Simulation summary

According to r2SCAN (VASP, unrelaxed, k points: 4), As for Si in plane 1 (site 1, with 3 Ti, 2 Ge and 1 Si as neighbours) at a contact of amorphous Ti0.62(Si,Ge)0.38 on Si0.5Ge0.5, sample 3 has a segregation energy relative to the bulk of -1.35 eV and an electron barrier height shift of -0.107 eV.